rev-vdW-DF2 run on Ni(111) with adsorbed cyclo-CH(CH₃)CH₂N(CH₃)₂SiO finished: shortest adsorbate-to-substrate Si–Ni bond distance = 2.19 Å, max. C-C bond length (adsorbate) = 1.53 Å, d_max(C-N) within the adsorbate = 1.49 Å, d(N–Si) in the adsorbate = 2.11 Å, d(C–O) in the adsorbate = 1.42 Å, d(Si–O) in the adsorbate = 1.68 Å
rev-vdW-DF2 run on SiH₃Cl/Si-terminated NiSi₂(111) with an Ni precoverage of 15.6 nm⁻², 1.15 nm² cell finished: shortest adsorbate-to-substrate Si–Ni bond distance = 2.31 Å, shortest bond from adsorbate Si to surface Si = 2.81 Å, shortest adsorbate-to-substrate H–Ni bond distance = 1.53 Å, shortest adsorbate-to-substrate Cl–Ni bond distance = 2.34 Å, d_max(Si-H) within the adsorbate = 1.80 Å, d(Si–Cl) in the adsorbate = 2.20 Å
rev-vdW-DF2 run on SiHCl2 adsorbed on Ni-terminated δ-Ni2Si(100) (axes b < a < c) precovered with 2.9 CH2CHCH2 per nm², 1.05 nm² cell finished: shortest adsorbate-to-substrate Si–Ni bond distance = 2.22 Å, d(Cl–Si) in the adsorbate = 2.12 Å, d(Si–H) in the adsorbate = 1.50 Å